We ran rev-vdW-DF2 on O substituting for one Al atom in the outermost atomic layer of Al-terminated NiAl(100) (off-site relaxation of O) (remark: metastable, as the impurity lies over 1 eV lower away from the site) and found that its height of O above the clean surface's top atoms is 0.11 Å, its displacement of O from the lattice site is 1.35 Å, its distance from O to the nearest Al is 1.74 Å, its distance from O to the nearest Ni is 2.05 Å, its Bader charge of O is -1.29 e and its largest displacement of a host atom is 0.25 Å.

We ran rev-vdW-DF2 on O_Ir in IrAl(110) (Al/Ir-terminated, site depth 2.3 Å) (off-site relaxation of O) (remark: metastable, as the impurity lies over 1 eV lower away from the site) and found that its height of O above the clean surface's top atoms is -2.24 Å, its displacement of O from the lattice site is 1.16 Å, its distance from O to the nearest Al is 2.02 Å, its distance from O to the nearest Ir is 2.14 Å, its Bader charge of O is -1.55 e and its largest displacement of a host atom is 0.28 Å.

We ran rev-vdW-DF2 on oxygen interstitial in the subsurface region of Nb(110) (energetically most favourable site up to 2.15 Å into the slab, at 1.6 O atoms per square nanometre) and found that its height of O above the clean surface's top atoms is -0.93 Å, its distance from O to the nearest Nb is 2.04 Å and its Bader charge of O is -1.33 e.

When oxygen replacing one titanium atom 1.0 Å below the silicon-terminated (021) face of C49-TiSi2 (axes a < c < b, O relaxes off the site) is calculated with rev-vdW-DF2 (remark: the real surface would probably be partly covered by its own adatoms), the height of O above the clean surface's top atoms is 0.32 Å, the displacement of O from the lattice site is 2.37 Å, the distance from O to the nearest Si is 1.77 Å, the distance from O to the nearest Ti is 2.12 Å, the Bader charge of O is -1.56 e and the largest displacement of a host atom is 0.16 Å.

We ran rev-vdW-DF2 on O substituting for one W atom at a depth of 4.6 Å in W(100) (off-site relaxation of O) and found that its height of O above the clean surface's top atoms is -3.25 Å, its displacement of O from the lattice site is 1.40 Å, its distance from O to the nearest W is 2.09 Å, its Bader charge of O is -1.19 e and its largest displacement of a host atom is 0.32 Å.

We ran rev-vdW-DF2 on substitutional O on the Ni site 3.8 Å below the Ni-terminated δ-Ni2Si(100) surface (shortest axis b, longest axis c, oxygen relaxes out of the lattice site) and found that its height of O above the clean surface's top atoms is -2.57 Å, its displacement of O from the lattice site is 1.42 Å, its distance from O to the nearest Si is 1.75 Å, its distance from O to the nearest Ni is 2.14 Å, its Bader charge of O is -1.48 e and its largest displacement of a host atom is 0.28 Å.

We ran rev-vdW-DF2 on the transition state of oxygen in-diffusion at the (111) surface of palladium (O areal density 1.7 × 10¹⁴ cm⁻², lowest-energy subsurface site no deeper than 2.15 Å ↔ lowest-energy site at 2.15–4.3 Å depth) and found that its height of O above the clean surface's top atoms is -2.02 Å, its distance from O to the nearest Pd is 1.90 Å and its Bader charge of O is -0.71 e.

When O occupying a single Si vacancy 1.4 Å below the MnP-type RhSi(011) surface with Si termination (shortest axis b, longest axis c, oxygen relaxes out of the lattice site) is calculated with rev-vdW-DF2, the height of O above the clean surface's top atoms is -0.03 Å, the displacement of O from the lattice site is 1.40 Å, the distance from O to the nearest Si is 1.70 Å, the Bader charge of O is -1.24 e and the largest displacement of a host atom is 0.91 Å.